Simulation summary

We ran binary-encounter-Bethe (BEB) theory on G0W0 levels//ωB97X-D3(BJ) on gaseous CuCp(NCMe) (name: (acetonitrile)(cyclopentadienyl)copper) (remark: not checked against measurements) and found that its electron-impact ionization rate coefficient (Maxwellian electrons, kT = 2 eV) is 1.5e-15 m³/s, its electron-impact ionization rate coefficient (Maxwellian electrons, kT = 3 eV) is 7.9e-15 m³/s, its electron-impact ionization rate coefficient (Maxwellian electrons, kT = 5 eV) is 3.8e-14 m³/s and its electron-impact ionization rate coefficient (Maxwellian electrons, kT = 10 eV) is 1.7e-13 m³/s.

We ran r²SCAN ΔSCF on r²SCAN+rVV10 geometries on a Mo atom (bonded to 6 F, and to O of the surface) of intact adsorbed MoF6 on hydroxylated h-La₂O₃(0001) with 10.0 OH nm⁻² (θ = 0.83 nm⁻²) (remark: not checked against measurements; one of several forms of this termination; the surface is metastable, as it has a lower form; a bond of the surface opens; less sure for a transition metal in a compound) and found that its initial-state part of the Mo 3d5/2 shift (relative to Mo bonded to 6 F in gaseous MoF6) is -3.37 eV.

When an O atom (neighbours Ga at 1.84 Å (which has 5 O), In at 2.03 Å (5 O), In at 2.15 Å (6 O)) in amorphous In-Ga-Zn oxide (In:Ga:Zn = 3:2:1) (defect-free, quenched sample 4) is calculated with HSE06 ΔSCF on r²SCAN geometries (remark: not checked against measurements; a learned potential made the glass), the core-level O 1s binding-energy shift (relative to its element's mean in the defect-free film) is -0.14 eV.

We ran r²SCAN + Landauer transport on Zn at the Σ = 9 (114)[11̄0] symmetric tilt grain boundary in fcc Ir (taking the place of iridium atoms, 3.19 solute atoms per square nanometre) (remark: this method missed its lab check on pure metals' clean boundaries; a lower structure may exist; may not be converged) and found that its specific resistance added to the clean boundary's is 0.101 fΩ m², its specific resistance is 0.651 fΩ m², its mean electron reflection probability is 57.2 % and its Landauer conductance per area is 0.8783 ×10¹⁵ S/m².

We ran HSE06 on r²SCAN geometries on an O atom (bonded to 3 In and 1 Zn; 2.79 Å from the defect) at an O vacancy (charge +2; the missing O was bonded to 2 In and 2 Zn; nearest metals Zn at 2.0 Å, In at 2.2 Å, Zn at 2.3 Å, In at 2.4 Å and In at 3.6 Å) in amorphous In-Zn mixed oxide with a molar In-to-Zn ratio of 2:1 (remark: such values missed their lab check; a learned potential made the glass; includes a lasting rearrangement of the glass) and found that its quadrupole coupling C_Q of ¹⁷O is 1.53 MHz.

When the aqueous cleavage of the Si-O bond of Si(CH3)(OH)2-OSiH3 (a cluster model of a low-k organosilicate) by water (helped by acetic acid) (3 additional explicit H₂O, etchant at 1 mol L⁻¹, associative reaction path) is calculated with LC-ωPBE-D3(BJ)/SMD//B3LYP-D4 (remark: this method missed its lab check; the change with temperature is unreliable), the log10 of the Eyring rate per bond in s⁻¹ (80 °C, 1 mol/L of etchant) is -2.3.

When the RhCl₃·CH₃CH(CH₃)OH adduct preceding gas-phase protolysis to Rh(CH₃CH(CH₃)O)Cl₂ and HCl (S = 0) is calculated with ωB97M-V//ωB97X-D3(BJ) (remark: not checked against measurements; a ground state's spin is unsure), the enthalpy at 298 K relative to the separated reactants is -117.9 kJ/mol.

We ran HSE06 ΔSCF on r²SCAN+rVV10 geometries on a C atom (bonded to H, 2 C and Hf; one of 8 alike) of intact adsorbed Hf(MeCp)2Me(OMe) on hydroxylated monoclinic ZrO2(-111), with 4.5 bridging OH per nm² (coverage 0.75 per nm²) (remark: not checked against measurements) and found that its core-level C 1s binding-energy shift (relative to C bonded to H, 2 C and Hf in gaseous Hf(MeCp)2Me(OMe), a mean over 8 such atoms) is -0.67 eV.